Computed values

compound; space group; case; method; remark; result
orthorhombic Ba1 Ge1 Se2; Pmc2_1; -; DFT (r2SCAN); signs depend on the cell's orientation; "d31 (SHG) -46.0 pm/V; d32 (SHG) -5.16 pm/V; d33 (SHG) 1.61 pm/V"
orthorhombic Al3 Ga1 N4; Pmn2_1; 600 K; DFT (r2SCAN); -; "κ_L 47 W/(m·K); κ_L (isotopically pure) 48 W/(m·K); κ_lat (grain size 100 nm) 20 W/(m·K); thermal diffusivity α (lattice only) 14 mm²/s; C_V/V 3.40 MJ/(m³ K); heat-capacity-weighted relative anharmonic linewidth (% of phonon frequency) 0.64"